DFT results

formula & symmetry & system & method & remark & result & experiment \\
\hline
monoclinic Ge₂Sb₂Te₅ (GST-225) & No. 8 & +3% uniaxial strain along [001] & MACE-MPA-0 (machine-learned potential) & - & V/N 33 Å3/atom & - \\
tetragonal PbMg & No. 123 & +1.2% biaxial strain in the (001) plane & SevenNet-0 (machine-learned potential) & doubtful: it relaxed to a cell whose proportions differ from the given one's by over 8% & energy relative to the unstrained structure 0.457 meV atom⁻¹; ⟨σ∥⟩ (tension positive) 0.208 GPa & - \\
trigonal ordered WSe₁.₅Te₀.₅ & No. 156 & at 4 GPa & rev-vdW-DF2 & - & V/N 20 Å3/atom & - \\
rhombohedral TiMg₂SiO₆ & No. 146 & - & r2SCAN+rVV10 & - & calculated band gap Eg 3.9 eV & - \\
CuSe & P4/nmm & - & rev-vdW-DF2 & - & crystallographic density Dx 6.271 g cm⁻³; mean nearest-neighbor separation 2.438 angstrom; a-axis length 3.747 angstrom; unit-cell parameter c 5.377 angstrom; mean bond length between the Cu site and its 8 nearest neighbours 2.544 angstrom & CuSe (klockmannite, P63/mmc): density = 6.12 g/cm³ (from lattice constants, X-ray) \\
TaSe2 & P63/mmc & - & PBE & - & density of states N(E) averaged over approximately EF ± 0.2 eV 0.812 states/eV per atom & - \\
monoclinic Te (tellurium) & No. 12 & - & LDA & - & bulk modulus B 59 GPa & Te (P3121): bulk modulus = 23 GPa (measurement temperature between 1 and 300 K) \\
rhombohedral Ga₂CS & No. 160 & -2% uniaxial strain along [0001] & PBE & - & directionally averaged hole effective mass (harmonic mean) 0.283 m0; energy relative to the unstrained structure 2.353 meV atom⁻¹; uniaxial stress (tension positive) -2.357 GPa & - \\
Al2PAs & C2 & - & PBE & - & min. optical phonon freq. at Γ (imag. as negative) 97.89 cm^-1; average high-frequency dielectric constant 8.783; polarization-averaged long-wavelength refractive index 2.964 & - \\
monoclinic ordered Sn₀.₅Ge₀.₅Si₂N₄ & No. 6 & - & GLLB-SC & - & calculated minimum direct energy gap 4.713 eV & - \\
rhombohedral HfFe₂PbO₆ & No. 155 & - & r2SCAN & - & V/N 12 Å3/atom & - \\
orthorhombic Nb₃W₂ & No. 69 & +1% biaxial strain in the (001) plane & MACE-MPA-0 (machine-learned potential) & - & energy relative to the unstrained structure 3.239 meV atom⁻¹; ⟨σ∥⟩ (tension positive) 2.885 GPa & - \\